formula  case  method  remark  surface-normal component of the infrared intensity per cell [km/mol]
amorphous SiO2 with 4.1 OH per nm²  band of the Si-O stretch of OH bonded to Si (mixed with the bend of OH bonded to Si; the highest in wavenumber of 3 such; one mode per cell) at the reacting site after the step O-SiHCl2* + H2O → O-SiHCl(OH)* + HCl (earlier: SiHCl3 binds at O-H and loses Cl as HCl), 1.5 nm² cell  rev-vdW-DF2  not checked against measurements; one small patch, and a learned potential made the glass; the product may have lower forms  20